{"compound": "Cd4S3Se", "space_group": "Pmm2", "method": "Stillinger-Weber (force field)", "remark": "without LO-TO splitting", "highest optical phonon frequency at Γ [cm^-1]": 375}
{"compound": "Rb2LiScF6", "space_group": "Fm-3m", "method": "DFT (PBEsol)", "remark": "without LO-TO splitting", "highest optical phonon frequency at Γ [cm^-1]": 492}
{"compound": "SrVF6", "space_group": "R-3m", "system": "under biaxial strain of -1% in the (11-20) plane", "method": "hybrid DFT (HSE06)", "remark": "doubtful: the cells may differ in a second way, such as a distortion that only some of them made, so their differences needn't come from the stated change; without LO-TO splitting", "highest optical phonon frequency at Γ [cm^-1]": 645}
{"compound": "ZrTiSnS6", "space_group": "P3m1", "method": "r²SCAN+D3(BJ)", "remark": "without LO-TO splitting", "highest optical phonon frequency at Γ [cm^-1]": 375}
{"compound": "BaSrSe2O6", "space_group": "R-3", "method": "DFT (PBEsol)", "remark": "without LO-TO splitting", "highest optical phonon frequency at Γ [cm^-1]": 768}
{"compound": "Cs2PbZnF6", "space_group": "Fm-3m", "system": "on the lattice of Rb2PbZnF6", "method": "DFT (PBEsol)", "remark": "without LO-TO splitting", "highest optical phonon frequency at Γ [cm^-1]": 475}
{"compound": "NaBiHf2O6", "space_group": "R3", "system": "+1% uniaxial strain along [11-20]", "method": "DFT (r2SCAN)", "remark": "without LO-TO splitting", "highest optical phonon frequency at Γ [cm^-1]": 795}
{"compound": "Sn2Pb3Si3", "space_group": "Cmm2", "system": "+1% biaxial strain parallel to (001), zero out-of-plane strain", "method": "DFT (r2SCAN)", "remark": "without LO-TO splitting", "highest optical phonon frequency at Γ [cm^-1]": 355}
{"compound": "InGa3P3As", "space_group": "R3m", "system": "on the lattice of InGa3P3Sb", "method": "DFT (r2SCAN)", "remark": "without LO-TO splitting", "highest optical phonon frequency at Γ [cm^-1]": 345}
{"compound": "Ag2ZnSiO4", "space_group": "Pc", "system": "under biaxial strain of +3% in the (001) plane", "method": "hybrid DFT (HSE06)", "remark": "without LO-TO splitting", "highest optical phonon frequency at Γ [cm^-1]": 913}
{"compound": "Zn2N", "space_group": "Pnnm", "method": "HSEsol", "remark": "without LO-TO splitting", "highest optical phonon frequency at Γ [cm^-1]": 423}
{"compound": "Pb5SnTe6", "space_group": "C2/m", "system": "+2.25% biaxial strain parallel to (100), zero out-of-plane strain", "method": "GFN1-xTB (tight binding)", "remark": "without LO-TO splitting", "highest optical phonon frequency at Γ [cm^-1]": 159}
{"compound": "ZrNbP2", "space_group": "R3m", "method": "MACE-MPA-0 (machine-learned potential)", "remark": "without LO-TO splitting", "highest optical phonon frequency at Γ [cm^-1]": 306}
{"compound": "MgScTiCSn", "space_group": "Pmmm", "system": "+1.5% uniaxial strain along [010]", "method": "DFT (PBEsol)", "remark": "without LO-TO splitting", "highest optical phonon frequency at Γ [cm^-1]": 571}
{"compound": "YCoAl2", "space_group": "Cmcm", "method": "HISS", "remark": "without LO-TO splitting", "highest optical phonon frequency at Γ [cm^-1]": 352}
{"compound": "Zn2SnSiO6", "space_group": "R3", "method": "DFT (r2SCAN)", "remark": "without LO-TO splitting", "highest optical phonon frequency at Γ [cm^-1]": 773}